[DFT-LDA] Sc4TiSb5, (001) surface slab, thickness ≈ 14 Å, indexed as {100} in the underlying cubic cell: computed band gap = 0.00 eV
[GGA-PBEsol] LaPt2B2C(100) surface in I4/mmm, film thickness 9.6 Å: computed band gap = 0.00 eV [experimental value: bulk LaPt2B2C (LuNi2B2C type, I4/mmm): band gap = 0 eV (a metal, no gap)]
[HSE12s] YHfIr2 in Immm: computed band gap = 0.00 eV
[vdW-DF2] NbCo3, (0001) surface slab, around 14 Å in thickness: computed band gap = 0.00 eV
[HISS] LaAg2Zn2, (100) surface slab, thickness ≈ 8 Å, indices referred to the ordered cell: computed band gap = 0.00 eV
[HSE] Zr4C2AsSe in P-6m2: computed band gap = 0.00 eV
[r2SCAN+D4] KInO2 in P63/mmc: computed band gap = 2.89 eV
[HSE06+D3(BJ)] ScIBr in P21/m, two-dimensional (2D) nanosheet, 2-layer-thick film: computed band gap = 0.00 eV
[HSE] melilite-type Be2Y2SiO7: computed band gap = 7.03 eV
[HISS] Ru3CuAl8 in Immm, (010) surface, 8.3 Å film: computed band gap = 0.00 eV
[HSE] Ba2SrS3, (100) surface slab, approx. thickness: 11 Å, orientation: {110} (parent cubic basis), substitution: Ra for outermost Ba: computed band gap = 2.63 eV
[HSEsol] K2BeO2 in P21/c: computed band gap = 4.57 eV
[HSE12s] LaHfAu2Ga2(11-20) surface in P-6m2, film thickness 6.7 Å: computed band gap = 0.00 eV
[HSE] SnSe3(100) surface in P21/m, film thickness 11.1 Å: computed band gap = 0.49 eV
[HSE] B3NPAs(010) surface in Cm, film thickness 8.9 Å: computed band gap = 1.95 eV
[HSE] Y6FeSn2 in P-62m, (10-10) surface, 7.0 Å film: computed band gap = 0.00 eV
[MS0] BaSrPBr(11-20) surface in R3m, film thickness 9.0 Å: computed band gap = 1.62 eV
[HSE] Ti3WRu2 in P4/mmm, (110) surface, 8.7 Å film: computed band gap = 0.00 eV
[DFT-LDA] In3AsS3 in Cm, (010) surface, 4.0 Å film: computed band gap = 1.33 eV
[HSE] FePt2Au, (11-20) film, about 8 Å thick, with Ag for the outermost Au: computed band gap = 0.00 eV
[HSE] Y2FeNiGe4(010) surface in Amm2, film thickness 8.2 Å: computed band gap = 0.00 eV
[HSE] CaTi2Ir2 in I4/mmm: computed band gap = 0.00 eV
[HSE] NbCoGe(001) surface in Pnma, film thickness 10.6 Å: computed band gap = 0.00 eV
[HISS+SOC] SnBiSe in P3m1, two-dimensional (2D) nanosheet, 2-layer-thick film: computed band gap = 0.00 eV